DFT results

Q: What does r²SCAN give for Ca3Mo9P4 in P63/mmc?
A: The magnetic moment per atom is 0.00 μB/atom.

Task: estimate the r2SCAN+DMFT at 600 K with a fixed double counting result for Hf4VC3As2 in P-3m1 (double counting: fixed, bands: r2scan, kelvin: 600).
Answer: magnetic-ion share of the DMFT DOS at the gap edge where that share is smaller (0 if gapless or if a wide band sets the gap) 0.00 %

Task: estimate the r²SCAN result for ScTa₃N₆ in #182.
Answer: magnetic moment per atom 0.00 μB/atom

Task: estimate the r2SCAN+rVV10 result for Hg2GeSiAs4 in I-4.
Answer: cell volume per atom 24.4 A^3/atom

Q: What does r2SCAN+U give for In2MoO5 in Cc?
A: The enthalpy of formation is -1.89 eV atom⁻¹.

Task: estimate the r²SCAN result for BeH(BH4) in I212121.
Answer: enthalpy of formation -0.10 eV atom⁻¹

Q: What does r²SCAN give for MnNb₂N₃ in #194?
A: The magnetic moment per atom is 0.00 μB/atom.

Q: What does r2SCAN+U give for Sr₂LaCoO₅ in #51?
A: The theoretical band gap is 1.39 eV.

Q: What does PBEsol+DMFT at 600 K with a fixed double counting, paramagnetic give for ScFeGe in #189 (double counting: fixed, kelvin: 600)?
A: The band gap of the paramagnetic state from DMFT is 0.0 eV, the DMFT mass enhancement 1/Z is 2.60, the DMFT electronic specific heat coefficient per formula unit is 31.9 mJ/(mol K²), the maximum persistent local magnetic moment along one axis in the paramagnetic state (DMFT) is 1.40 Bohr magnetons and the largest equal-time local moment along one axis in DMFT is 2.17 Bohr magnetons.

Q: What does PET-OMat, harmonic, on a structure that the potential relaxed and DFT didn't give for La₃B₂ in #127?
A: The lowest Γ-point optical phonon frequency from a machine-learned potential (negative if imaginary) is 16 cm⁻¹, the highest Γ-point phonon frequency without LO-TO splitting (machine-learning potential) is 1003 cm⁻¹, the lowest phonon frequency at cell-doubling wavevectors from a machine-learning potential (negative if imaginary) is 8 cm⁻¹, the most negative phonon frequency (MLIP, 0 if no imaginary modes) is 0 cm⁻¹, the phonon ω_max (MLIP) is 1003 cm⁻¹ and the ⟨ω_ph⟩ (ML potential) is 278 cm⁻¹.

Task: estimate the r2SCAN+rVV10 result for BeCdSn₂As₄ in #121.
Answer: mass density 5.53 g/cm³, decomposition energy ΔE_d (compound minus competing phases) 10 meV atom⁻¹ and E_coh 3.26 eV atom⁻¹

Task: estimate the r²SCAN result for the (10-16) surface of CaPd4Ga3 in P63/mmc.
Answer: work function 4.08 eV

Task: estimate the r2SCAN+rVV10 result for half-Heusler VNiSb.
Answer: cell volume per atom 16.6 A^3/atom

Experiment gives Mg2SiO4 (forsterite, Pnma) a band gap of 8.7 eV (300 K, normal-incidence specular reflectance).
Task: estimate the GW (G0W0 from r2SCAN) result for Mg₂SiO₄ (magnesium orthosilicate) in #227.
Answer: theoretical band gap 8.64 eV

Q: What does r2SCAN+U give for NaYCoWO₆ in #4?
A: The shear elastic modulus is 66 GPa and the Young's modulus E is 172 GPa.

Q: What does r²SCAN give for AgNbO₂(O₂) in #7?
A: The cell volume per atom is 12.3 A^3/atom.

Q: What does r2SCAN+U+rVV10 give for GeW2O7 in P21?
A: The cell volume per atom is 11.0 A^3/atom.

Task: estimate the r²SCAN result for Fe2Co2Rh in R-3m.
Answer: incompressibility 203 GPa

Task: estimate the r²SCAN result for DyMnSi in #62.
Answer: enthalpy of formation -0.67 eV atom⁻¹

Q: What does r2SCAN+rVV10 give for Y₂Ni₂S₅ in #36?
A: The magnetic moment per atom is 0.00 μB/atom.

Q: What does r²SCAN give for Zr2Ta2Mn3 in I4/mmm?
A: The shear elastic modulus is 61 GPa and the Young's modulus E is 157 GPa.

Q: What does r2SCAN+U give for SrCu₂O₃ in #141?
A: The maximum local magnetic moment is 0.62 Bohr magnetons, the magnetic polarization J is 0.00 T and the E(lowest non-FM order) − E(FM) is -26.4 meV per magnetic atom.

Q: What does r²SCAN give for GaHfN in #156?
A: The mass density is 10.53 g/cm³, the decomposition energy ΔE_d (compound minus competing phases) is 57 meV atom⁻¹, the E_coh is 5.89 eV atom⁻¹ and the electronic density of states at the Fermi level N(E_F) is 0.19 per eV per atom.

Q: What does r²SCAN give for FeBeSi in #129?
A: The enthalpy of formation is -0.06 eV atom⁻¹.